1. (001) NbKO$_{2}$F surface (space group P4/mmm): r²SCAN E$_{surf}$ 0.64 J/m²